First-principles data

According to optB88-vdW//rev-vdW-DF2, Al(CH3)3 adsorbed on the Mo(110) surface precovered with 3.6 × 10^14 CH3/cm² (slab cell with a surface area of 1.12 nm²) (remark: the same calculation in rev-vdW-DF2 missed its lab check on clean surfaces) has a surface binding energy of the adsorbate, Eb (negative if bound) of -1.44 eV.
According to rev-vdW-DF2, CH3CHC(O)CHCCC* → CH2CHC(O)CHCCC* + H* on Ir(211) (remark: this method missed its lab check) has an ETS − EIS, with the adsorbed reactant as initial state of 0.53 eV.
According to HSE06, a La-on-Al substitution in alpha-alumina in R-3c (net charge +2, spin quantum number 1, approx. C1 local symmetry) has a net spin magnetization summed over all Al sites of -0.03 electrons, a net spin magnetization summed over all La sites of 0.05 electrons and a net spin magnetization summed over all O sites of 1.98 electrons.
According to r2SCAN+rVV10, an unsupported ultrathin film of rutile-phase TiO2 (P42/mnm) consisting of 4 cation planes parallel to (101) (no adsorbates) (remark: not checked against measurements) has a surface stress σs parallel to the 4.58 Å side of the cell (+ tensile, − compressive) of 0.29 N/m, a tension-positive surface stress at right angles to the cell's 4.58 Å side of 0.21 N/m and a magnitude of the shear component of the surface stress along the 4.58 Å axis of 0.03 N/m.
At the one-shot HSE06 on r2SCAN+rVV10 orbitals and geometries level, an unsupported 2-cation-layer (001) slab cleaved from ferroelectric o-ZrO2 (Pca21) (polar c axis, bare surfaces, positive and negative faces defined by the polarization before relaxation) (remark: not checked against measurements; the film left that phase as it relaxed, and what it became depends on the search) shows a slab energy in excess of the bulk crystal divided by the total area of both surfaces of 1.165 J m⁻² and an E_rel (reference: bulk monoclinic P21/c) of 1033.1 meV per cation.
At the r2SCAN with HSE06 band edges level, a P-on-Nb substitution in ζ-niobium pentoxide (chemical potentials referenced to the elemental phases) (remark: not checked against measurements) shows a defect formation energy at mid-gap of 4.10 eV and a preferred defect charge q with the electron chemical potential at mid-gap of 0.00 e.
According to HSE06, oxygen-vacancy–fluorine complex near the interface of an amorphous SiO2 film on amorphous InGaZnO4 (at a depth of 0.3 Å in amorphous SiO2 from interface 1) (remark: one site in one model; a nearby site is lower; a lower state of another sort isn't counted; not checked against measurements) has an Eb(F) at EF = EV of a-InGaZnO4 (vs. free F atom, Eb > 0 means bound) of 3.52 eV, an Eb(F) at EF = midgap of a-InGaZnO4 (vs. free F atom, Eb > 0 means bound) of 4.84 eV and an energy gain on capture of a free F atom (positive if bound), Fermi level at the a-InGaZnO4 conduction band minimum of 6.15 eV.
At the transition-state theory on HSE06-D3(BJ)//r2SCAN+rVV10 level, the reaction [C4H11O2Si]* + Ru(tmm)(CO)3 → [C4H11O2Si]Ru(tmm)(CO)2* + CO (Ru(tmm)(CO)3 = tricarbonyl(trimethylenemethane)ruthenium) at a full inhibitor layer of butyltrihydroxysilane (bound by Si(nBu)(OH)3 + H* → SiC4H11O2* + H2O; 2.8 per nm²) on a-SiO2 with a surface OH coverage of 4.1 per nm² (10 Pa gas pressure, 1.45 nm² cell) (remark: not checked against measurements; one patch of a glass that a learned potential made; the separated products may be too high; the slab has a lower form; with estimated vibrations) shows an Ea,des of the gaseous product at 250 °C (Arrhenius) of 0.24 eV and a log10 k in s⁻¹ for the product desorption step at 250 °C of 12.8.
According to r2SCAN, a Ga atom (bonded to 5 O; to 6 O without the defect; 2.45 Å from the defect) at an O vacancy holding one H (charge -1; as H on metal; the missing O was bonded to 1 In, 2 Ga and 1 Zn; nearest metals Zn at 1.8 Å, Ga at 2.2 Å, Ga at 2.4 Å, In at 2.5 Å and Ga at 2.9 Å) in a-InGaZnO4 (remark: such values missed their lab check; a learned potential made the glass; it may ionize in a larger cell; metals trap two of the electrons, and in HSE06 such forms are almost never as stable as charge +1; includes a lasting rearrangement of the glass) has a NQCC C_Q for Ga-71 of 27.8 MHz and a quadrupolar asymmetry of 0.38.
According to r2SCAN with HSE06 band edges, a Mo-on-Hf substitution in baddeleyite-type hafnium oxide (at the chemical-potential limit giving the lowest formation energy, Δμ(Mo) = 0 eV, Δμ(Hf) = -5.07 eV (elemental references)) (remark: not checked against measurements) has a formation energy at the VBM for charge state +2 of -4.03 eV, a formation energy at the VBM for charge state +1 of -1.92 eV, a formation energy at the VBM for charge state 0 of 0.74 eV, a formation energy at the VBM for charge state -1 of 4.68 eV, a formation energy at the VBM for charge state -2 of 10.24 eV and a formation energy at the VBM for charge state -3 of 15.69 eV.
At the transition-state theory on optB88-vdW//r2SCAN+rVV10 level, bis(cyclopentadienyl)ruthenium adsorbed on a full inhibitor layer of 3-hexyne (bound by hexyne → C6H9* + ½ H2; 2.7 per nm²) on clean Cu(111) (10 Pa gas pressure, 1.48 nm² cell) (remark: not checked against measurements; with estimated vibrations) shows a log₁₀ of the equilibrium fractional surface coverage of the undissociated molecule at 250 °C, reactions excluded of -6.5.
At the RPBE-D3//r2SCAN+rVV10 level, GaCl3 on Si(100)-(2×1) where every dimer carries one OH on one atom and one H on the other, the OH always on the same side of the row (undissociated, 0.85 molecules/nm²) (remark: not checked against measurements; counts from the monomer, though the vapour can be largely dimers) shows an adsorption energy, negative when adsorption is favourable of -1.19 eV.
According to ωB97M-V//ωB97X-D3(BJ), the gas-phase dissociation GaCl(OEt)⁺ → GaCl⁺ + OEt (remark: not checked against measurements; a structure keeps a stray imaginary mode) has a ΔE of dissociation at 0 K of 3.72 eV.
At the ωB97M-V//ωB97X-D3(BJ) level, the gas-phase dissociative ionization e⁻ + VCl3(NHMe) → VCl2(NHMe)⁺ + Cl + 2 e⁻ (remark: not checked against measurements; the double hybrid and the other functionals disagree) shows an Eth (thermochemical, 0 K) of 11.59 eV.
According to RPBE on r2SCAN+rVV10 geometries, one Hf atom on free-standing pristine hexagonal bilayer SiO2 (remark: not checked against measurements; a trap on the path costs more to leave; assumes that the spin changes freely) has a permeation barrier across the sheet, referenced to the landing site of 1.88 eV.
According to r2SCAN+rVV10, the reaction Si-O + HF → Si-F + H-O of one molecule with one Si-O bond in amorphous Si2N2O (at one 1.64 Å bond picked as typical, with the attacked Si bonded to 1 O and 3 N, and the leaving O to 2 Si at an angle of 114° to the bond, with the molecule beside it, before it reacts) (remark: a learned potential made the glass) has an attacked-Si Bader charge of 3.15 e, a Bader charge on the leaving O atom of -1.63 e, a net atomic charge of the molecule's F from Bader analysis of -0.81 e and a net atomic charge of the transferred H from Bader analysis of 0.75 e.
According to PBE0-D3(BJ), the gas-phase reaction HfCp2(OEt)2 → HfCp2(OEt) + OEt (remark: not checked against measurements) has a bond dissociation enthalpy (BDE) at 298 K of 396.4 kJ/mol and a reaction entropy at a temperature of 298 K and a pressure of 1 bar of 216 J/(mol K).
At the r2SCAN with half a core hole level, an O atom (of a hydroxyl; neighbours Ga at 1.92 Å (which has 4 O), Zn at 2.09 Å (4 O), Zn at 2.14 Å (4 O); H at 1.004 Å; 1.0 Å from the defect) at interstitial H (charge +1; as a hydroxyl; nearest metals Ga at 2.5 Å, Zn at 2.5 Å, Zn at 2.5 Å, Zn at 2.6 Å and Zn at 2.9 Å) in a-In–Ga–Zn–O with cation ratio In:Ga:Zn = 1:1:4 (convolved with a 1 eV broadening function, energies calibrated on the observed peak of ZnO) (remark: such values missed their lab check; a learned potential made the glass) shows a rising-edge energy at 0.25 Mb in the O K-edge absorption spectrum of 534.30 eV, an O K-edge XAS centroid (528–548 eV) of 540.10 eV, an oxygen K-edge absorption peak energy (1st of 2 peaks) of 537.7 eV and an O K-edge photoabsorption peak location (no. 2 of 2) of 540.6 eV.
At the r2SCAN+rVV10 level, one CO molecule in a-C:H with 36 at.% H (modeled as C96H54) (most stable site in a single supercell, center 2.9 Å from the nearest unperturbed host atom, shortest guest–host distance d(C–H) = 2.68 Å, static) (remark: the glass is a bond-switching model; for the intact gas, which may also react with the glass) shows a harmonic vibrational frequency of the guest's highest mode with the glass atoms frozen of 2160 cm-1, a 2nd highest harmonic frequency from the guest-only partial Hessian of 100 cm-1, an ω_harm of the guest (3rd highest mode, fixed host) of 90 cm-1, a 4th largest harmonic wavenumber of the guest species with the host immobilized of 60 cm-1, a 5th largest harmonic wavenumber of the guest species with the host immobilized of 50 cm-1 and a 6th largest harmonic wavenumber of the guest species with the host immobilized of 40 cm-1.
At the HSE06 (partly with r2SCAN force constants) + T-matrix and Boltzmann transport level, a N-on-O substitution in cubic indium oxide (net charge +3, 2 unpaired e⁻, N relaxes away from the ideal site, 1E20 defects/cc, no scattering by free electrons or holes) (remark: the same calculation in r2SCAN missed its lab check on dopants that give free carriers; the defect's scattering is probably a little low; leaves out scattering by the defect's spin or reorientation; rough, as an atom is too loosely held to be harmonic) shows a mean defect-induced phonon scattering rate at 0.5 THz of 0.55 ns⁻¹, a mean defect-induced phonon scattering rate at 1 THz of 16 ns⁻¹, a mean defect-induced phonon scattering rate at 1.5 THz of 140 ns⁻¹, a mean defect-induced phonon scattering rate at 2 THz of 79 ns⁻¹, a mean defect-induced phonon scattering rate at 3 THz of 110 ns⁻¹ and a mean defect-induced phonon scattering rate at 4 THz of 110 ns⁻¹.
At the r2SCAN-D4/SMD//B3LYP-D4 level, the reaction HF + Si2H6 → SiH3F + SiH4 in aqueous solution (solutes in molecular (undissociated) form, 1 M in pure water, implicit solvation only) (remark: checked against only a few measurements; the continuum hydrates HF too weakly) shows a ΔG_rxn at 25 °C of -108.8 kJ/mol.
At the scalar-relativistic r2SCAN level, an isolated pair of neutral Na and Fe atoms (lowest electronic state found) shows a HOMO energy at 1 Å of -2.97 eV, a HOMO energy at 1.1 Å of -2.71 eV, a HOMO energy at 1.2 Å of -2.85 eV, a HOMO energy at 1.3 Å of -2.86 eV, a HOMO energy at 1.4 Å of -3.69 eV and a HOMO energy at 1.5 Å of -3.67 eV.
At the scalar-relativistic r2SCAN level, an isolated pair of neutral Fe and W atoms (lowest electronic state found) shows a HOMO energy at 0.7 Å of -4.82 eV, a HOMO energy at 0.8 Å of -4.45 eV, a HOMO energy at 0.9 Å of -4.36 eV, a HOMO energy at 1 Å of -4.29 eV, a HOMO energy at 1.1 Å of -3.63 eV and a HOMO energy at 1.2 Å of -3.59 eV.
At the a collision-limit estimate on CCSD(T)//PBE0-D3(BJ) level, the gas-phase reaction GeH2(NH3) → GeH2 + NH3 (remark: not checked against measurements) shows a common logarithm of an upper bound on the high-pressure-limit rate constant in s⁻¹ at 200 °C of 7.0, a common logarithm of an upper bound on the high-pressure-limit rate constant in s⁻¹ at 300 °C of 8.6 and a common logarithm of an upper bound on the high-pressure-limit rate constant in s⁻¹ at 400 °C of 9.8.
According to r2SCAN+rVV10, the band of the bend of NH bonded to three Ga (2 modes per cell) at the reacting site after the step H2O(g) → OH* + H* (at two bonded surface atoms (bare Ga and bare N)) on clean GaN(10-10) (1.3 nm² per periodic cell) (remark: not checked against measurements; the product may have lower forms) has an infrared band strength per cell for out-of-plane polarisation of 14 km/mol.
According to ωB97M-V//ωB97X-D3(BJ), the gas-phase addition MoO2I2 + BH3 → MoH(O)(BH2O)I2 (remark: not checked against measurements) has a reaction enthalpy ΔHr (298 K) of -113.3 kJ/mol, a reaction free energy ΔG at 100 °C and 1 bar of -64.4 kJ/mol, a reaction free energy ΔG at 200 °C and 1 bar of -50.6 kJ/mol, a reaction free energy ΔG at 300 °C and 1 bar of -36.8 kJ/mol and a reaction free energy ΔG at 400 °C and 1 bar of -23.1 kJ/mol.
According to harmonic transition-state theory on rev-vdW-DF2, the dissociation of adsorbed TaI into adsorbed Ta and I on Al-terminated Al3Ta(110) (remark: this method missed its lab check on barriers) has a log₁₀ of the forward rate constant kf (s⁻¹) at 200 °C of 3.2, a log₁₀ of the forward rate constant kf (s⁻¹) at 300 °C of 4.7, a log₁₀ of the forward rate constant kf (s⁻¹) at 400 °C of 5.8 and a log₁₀(k_−1/s⁻¹), reverse step, per site with θ = 1 for each reacting adsorbate, T = 300 °C of 10.5.
According to HSE06, W on Al's site in wurtzite AlN in P63mc (in its lowest form at each charge) (remark: not checked against measurements) has an E_f(strained) − E_f(unstrained) for q = +2 at EF = E_VBM, hydrostatic ΔV/V0 = -1.5% of 110 meV, an E_f(strained) − E_f(unstrained) for q = +2 at EF = E_VBM, hydrostatic ΔV/V0 = +1.5% of -106 meV, a ΔE_form (-2% biaxial strain, (001) plane, q = +2, EF at VBM) of -6 meV, a ΔE_form (+2% biaxial strain, (001) plane, q = +2, EF at VBM) of 8 meV, a formation enthalpy change of the defect in charge state +2 with uniaxial loading along [100] to -1% strain, preferred orientation, Fermi energy at the valence-band edge of -21 meV and a formation enthalpy change of the defect in charge state +2 with uniaxial loading along [100] to +1% strain, preferred orientation, Fermi energy at the valence-band edge of -9 meV.
At the r2SCAN with HSE06 band edges level, a Se-on-As substitution in zinc-blende gallium arsenide (at the chemical-potential limit giving the lowest formation energy, Δμ(Se) = -1.38 eV, Δμ(As) = -0.9 eV (elemental references)) (remark: not checked against measurements) shows a formation energy at the VBM for charge state +1 of -0.30 eV and a defect formation energy at mid-gap of 0.37 eV.
According to r2SCAN+rVV10//rev-vdW-DF2, splitting of chemisorbed AlClF2 into adsorbed AlClF and a fluorine adatom on Al-terminated RuAl(100) (remark: the same calculation in rev-vdW-DF2 missed its lab check) has an ETS − EIS, with the adsorbed reactant as initial state of 1.36 eV and an ETS relative to the gas-phase reactant of -1.71 eV.
According to PW6B95-D3(BJ)//ωB97X-D3(BJ), the pre-reaction complex for the gas-phase abstraction reaction InCl3 + SiCl3 → InCl2 + SiCl4 (spin-1/2 state) (remark: not checked against measurements) has an enthalpy at 298 K with respect to the infinitely separated reactants of -33.2 kJ/mol.
At the LAK + Boltzmann transport with a constant relaxation time level, Au2SrSi2 in I4/mmm (structure optimized with r2SCAN) (remark: the same calculation in r2SCAN missed its lab check on Hall coefficients for a constant mean free path) shows a weak-field ordinary Hall coefficient at 295 K with the magnetic field along the a axis of 0.178 ×10⁻¹⁰ m³/C, a low-field ordinary RH (295 K, H ∥ c) of -0.580 ×10⁻¹⁰ m³/C and a 295 K ordinary Hall coeff. (low field, avg. over directions, − for electrons, + for holes) of -0.075 ×10⁻¹⁰ m³/C.